Crystal, Symmetry, Functional, Mixing energy relative to Mg3B2S6 and Mg3Al2S6 in the Pnnm structure [meV atom⁻¹]
monoclinic Al3Mg6BS12, No. 6, GGA-PBE, 3.183